First-principles data

monoclinic HfO2 [P21/c, #14], Cu interstitial defect, charge -1, atom: Hf with 7 O at 2.09 to 2.31 Å and 1 Cu at 2.54 Å, 2.5 Å from the defect by PBEsol ΔSCF on r²SCAN geometries (remark: such values missed their lab check, which had only other elements; the frozen core may make Hf's shifts 10 to 20% too large) -> Hf 4f core-level shift relative to the perfect crystal -1.08 eV
model 2 of the amorphous HfO2/amorphous SiO2 heterostructure, Hf atom (bonded to 6 O at 2.00 to 2.47 Å; 3.4 Å into the amorphous HfO2 from the interface) in a stack by HSE06 ΔSCF (remark: atoms' shifts narrowly missed their lab check; one small model of the interface; the frozen core made Hf's shifts 21% too large in test molecules) -> Hf 4f CLS vs. mean BE inside a-HfO2 0.49 eV